HSE06-D3(BJ)//r²SCAN+rVV10 predicts that the reaction NH3(g) → NH2* + H* (dissociative adsorption) at neighbouring atoms of two dimers in one row (bare Si and bare Si) on 2×1-reconstructed clean Si(001) (2.36 nm² cell) (remark: not checked against measurements) has an adsorption energy before reaction (negative if bound) of -1.65 eV.

RPBE//r²SCAN+rVV10 predicts that the etch step (*O)2Si(OH)2 + HCOOH(g) → (*O)Si(OCHO)(OH)2 + *OH (HCOOH breaking the Si-O back bond; once the site has reacted with 1 H2O) on noncrystalline SiO2 surface with 4.1 OH per 100 Å² (at the Si that starts bonded to O at 1.61, O at 1.63, O at 1.63 and O at 1.63 Å, whose 1.63 Å bond breaks, 1.45 nm² cell) (remark: not checked against measurements; one patch of a glass that a learned potential made; one site of one small amorphous model; the surface is metastable, as it has a lower form) has an adsorption energy before reaction (negative if bound) of -0.22 eV, a reaction energy (from the separated reactants to the product) of 0.40 eV and a reaction energy (from the separated reactants to the product, at the best site found) of 0.42 eV.